| crystal | symmetry | theory | result |
|---|---|---|---|
| tetragonal Ga2Pd4FeMg | P4/mmm, #123 | r2SCAN + spin-orbit coupling | Fe orbital moment for magnetization along the c axis 0.052 Bohr magnetons; μ_orb of Fe (spins ∥ a) 0.048 Bohr magnetons |
| orthorhombic Fe11CrLa | Imm2, #44 | r2SCAN + spin-orbit coupling | La orbital moment for magnetization along the c axis -0.013 Bohr magnetons; Cr orbital moment for magnetization along the c axis -0.021 Bohr magnetons; La orbital magnetic moment (spin quantization axis along b) -0.016 Bohr magnetons; Cr orbital magnetic moment (spin quantization axis along b) -0.024 Bohr magnetons |
| LaGdV2O8 | I-4m2 | r2SCAN + spin-orbit coupling | Gd orbital moment for magnetization along the c axis 0.014 Bohr magnetons; μ_orb of Gd (spins ∥ a) 0.014 Bohr magnetons |
| tetragonal AgNi2MnN | P4/mmm, #123 | r2SCAN + spin-orbit coupling | Mn orbital moment for magnetization along the c axis 0.004 Bohr magnetons; μ_orb of Mn (spins ∥ a) 0.006 Bohr magnetons |
| tetragonal Pd6FeW | P4/mmm, #123 | r2SCAN + spin-orbit coupling | Fe orbital magnetic moment (spin quantization axis along b) 0.068 Bohr magnetons; W orbital moment for magnetization along the c axis -0.012 Bohr magnetons; Fe orbital moment for magnetization along the c axis 0.039 Bohr magnetons |
| tetragonal PdCo3 | I4/mmm, #139 | r2SCAN + spin-orbit coupling | Pd orbital moment for magnetization along the c axis 0.022 Bohr magnetons; μ_orb of Pd (spins ∥ a) 0.025 Bohr magnetons |
| monoclinic PdNiCo | C2/m, #12 | r2SCAN + spin-orbit coupling | mL(Pd) with the spin axis along [1 0 0.55] 0.029 Bohr magnetons; mL(Pd) with the spin axis along [−0.01 0 1] 0.024 Bohr magnetons |
| hexagonal GaMn3Ti2 | P6_3/mmc, #194 | r2SCAN + spin-orbit coupling | Mn orbital moment for magnetization along the c axis 0.008 Bohr magnetons; μ_orb of Mn (spins ∥ a) 0.007 Bohr magnetons |